{"compound": "ZnPtSr₂", "space_group": "R3m", "method": "optB86b-vdW", "remark": "doubtful", "Fermi velocity averaged over the Fermi surface [10⁵ m/s]": 4.350}
{"compound": "L12 PtFe₃", "system": "+4.5% axial strain in the [110] direction", "method": "DFT-r2SCAN", "Fermi velocity averaged over the Fermi surface [10⁵ m/s]": 4.396, "near-EF spin polarization [%]": -60.30, "maximum local spin moment [μ_B]": 3.082, "uniaxial stress (tension positive) [GPa]": -1.627, "measured": "unstrained PtFe3 (ordered fcc, Pm-3m): ordered moment 2.7 μB (for Fe)"}
{"compound": "CoSr₂Ge", "space_group": "R3m", "system": "-2% axial strain in the [0001] direction", "method": "r²SCAN+rVV10", "remark": "doubtful", "Fermi velocity averaged over the Fermi surface [10⁵ m/s]": 2.912}
{"compound": "Ti", "space_group": "P6/mmm", "method": "DFT-PBEsol", "Fermi velocity averaged over the Fermi surface [10⁵ m/s]": 2.284}